ZnHg2Se3 [P1] by LDA (remark: doubtful: it includes the strain energy of another functional's geometry) => energy of mixing ΔE_mix (reference states: HgSe and ZnSe, both in space group P3221) 7.608 meV atom⁻¹